DFT results

Crystal & Space group & Case & Theory & Remark & Result \\
\hline
Ru$_{4}$Al$_{3}$Ge & #229 & - & WC & - & density of states within about 0.4 eV of the Fermi level 0.632 states/eV per atom \\
La$_{2}$AuAg$_{3}$ & #25 & - & HSE03 & - & density of states within about 0.4 eV of the Fermi level 0.644 states/eV per atom \\
TiPd$_{4}$ & #87 & - & r2SCAN+SOC & - & density of states within about 0.4 eV of the Fermi level 0.826 states/eV per atom \\
Ru6WNbSi4 & I4/mmm & under 2 GPa pressure & rev-vdW-DF2 & - & density of states within about 0.4 eV of the Fermi level 0.506 states/eV per atom \\
V2Cu5Pd & C222 & - & optB86b-vdW & not the ground state & density of states within about 0.4 eV of the Fermi level 0.959 states/eV per atom; spin polarisation near the Fermi level 40.54 %; largest spin moment on one atom 1.405 μB \\
Mg$_{2}$ScAg$_{3}$ & #123 & - & DFT-HSE06 & - & density of states within about 0.4 eV of the Fermi level 0.377 states/eV per atom \\
MgScCu$_{4}$ & #216 & - & r2SCAN+D3(BJ)-ATM+SOC & - & density of states within about 0.4 eV of the Fermi level 0.477 states/eV per atom \\
Ca$_{3}$Pb$_{6}$BiSb$_{2}$ & #12 & - & DFT-HSE06 & - & density of states within about 0.4 eV of the Fermi level 0.447 states/eV per atom \\
TiTa$_{2}$C$_{2}$ & #71 & - & optB88-vdW & - & density of states within about 0.4 eV of the Fermi level 0.505 states/eV per atom \\
W$_{3}$TaSi$_{8}$ & #123 & - & DFT-r2SCAN & - & density of states within about 0.4 eV of the Fermi level 0.169 states/eV per atom \\
NbTaCN & #157 & - & DFT-r2SCAN & - & density of states within about 0.4 eV of the Fermi level 0.344 states/eV per atom \\
YGa$_{2}$ & #194 & constrained to the CaGa$_{2}$ lattice & BEEF-vdW & - & density of states within about 0.4 eV of the Fermi level 0.495 states/eV per atom \\
Ag$_{5}$Co & #123 & - & DFT-r2SCAN & - & density of states within about 0.4 eV of the Fermi level 0.401 states/eV per atom; highest zone-centre vibration of the computed cell 199.6 cm⁻¹; largest spin moment on one atom 2.112 μB \\
Sc3HfZr2Ni6 & C2/m & +2% biaxial strain in the (001) plane & optB88-vdW & - & density of states within about 0.4 eV of the Fermi level 0.889 states/eV per atom \\
SrPdAuSiGe & #5 & - & DFT-PBEsol & - & density of states within about 0.4 eV of the Fermi level 0.446 states/eV per atom; highest zone-centre vibration of the computed cell 307.7 cm⁻¹; energy of mixing from SrPdAuSi2 and SrPdAuGe2 in the I-4m2 structure -1.163 meV/atom \\
Hf$_{2}$ZrTe$_{5}$Se & #8 & - & r2SCAN+D3(BJ)-ATM & - & density of states within about 0.4 eV of the Fermi level 0.203 states/eV per atom \\
NiCoS$_{2}$ & #115 & - & rev-vdW-DF2 & - & density of states within about 0.4 eV of the Fermi level 1.032 states/eV per atom; largest spin moment on one atom 1.090 μB \\
CrFe$_{2}$GaC & #123 & - & DFT-PBEsol & - & density of states within about 0.4 eV of the Fermi level 0.879 states/eV per atom; spin polarisation near the Fermi level -12.40 %; highest zone-centre vibration of the computed cell 806.8 cm⁻¹; largest spin moment on one atom 1.052 μB \\
ordered Ta$_{0.5}$Nb$_{0.5}$PtAu$_{4}$ & #12 & - & DFT-PBEsol & - & density of states within about 0.4 eV of the Fermi level 0.694 states/eV per atom \\
SnPt4S3Se7 & P3m1 & - & GFN1-xTB (tight binding) & - & density of states within about 0.4 eV of the Fermi level 0.462 states/eV per atom \\
Pd$_{3}$MgIn$_{2}$ & #164 & - & DFT-PBEsol & - & density of states within about 0.4 eV of the Fermi level 0.360 states/eV per atom; highest zone-centre vibration of the computed cell 246.3 cm⁻¹; energy of mixing from PdIn and PdMg in the Pm-3m structure -49.32 meV/atom \\
MgAlB4 & P6/mmm & 1 + 1 superlattice & DFT (LDA) & - & density of states within about 0.4 eV of the Fermi level 0.115 states/eV per atom; Drude plasma energy (mean over directions) 6.339 eV; Drude plasma energy (in the basal plane) 6.625 eV; Drude plasma energy (along c) 5.724 eV; resistivity times mean free path, ρλ (mean over directions) 14.23 10⁻¹⁶ Ω m²; resistivity times mean free path, ρλ (in the basal plane) 13.38 10⁻¹⁶ Ω m² \\
HfMoGe & #62 & - & AM05 & - & density of states within about 0.4 eV of the Fermi level 0.469 states/eV per atom \\
ZnSi & Pnma & - & vdW-DF-cx & - & density of states within about 0.4 eV of the Fermi level 0.283 states/eV per atom \\
CdPb3S4 & Pm-3m & - & DFT-HSE06 & - & density of states within about 0.4 eV of the Fermi level 0.060 states/eV per atom; shear modulus (Hill average) 31.76 GPa; Young's modulus (Hill average) 80.87 GPa; highest zone-centre vibration of the computed cell 130.1 cm⁻¹; Poisson's ratio (Hill average) 0.273; longitudinal speed of sound in a polycrystal 3.780 km/s \\
Ag$_{10}$InSn & #12 & -1.5% biaxial strain parallel to (001) & r2SCAN+SOC & - & density of states within about 0.4 eV of the Fermi level 0.280 states/eV per atom \\
Ba$_{4}$Zn$_{5}$Bi & #12 & - & optB88-vdW & - & density of states within about 0.4 eV of the Fermi level 0.789 states/eV per atom \\
Nb$_{2}$W & #12 & - & optB88-vdW & - & density of states within about 0.4 eV of the Fermi level 0.930 states/eV per atom \\
PtTiNb2S8 & P3m1 & - & rVV10 & - & density of states within about 0.4 eV of the Fermi level 0.412 states/eV per atom \\
yttrium monosilicide & #11 & - & DFT-PBEsol & - & density of states within about 0.4 eV of the Fermi level 0.541 states/eV per atom \\
Pt$_{2}$Rh$_{3}$Au$_{4}$ & #42 & - & DFT-r2SCAN & doubtful & density of states within about 0.4 eV of the Fermi level 0.984 states/eV per atom \\
Y$_{8}$Si$_{5}$C & #82 & +2.4% biaxial strain in (001), no Poisson relaxation & DFT-HSE06 & - & density of states within about 0.4 eV of the Fermi level 0.271 states/eV per atom; energy relative to the unstrained cell 15.09 meV/atom; mean in-plane stress, positive in tension 4.044 GPa \\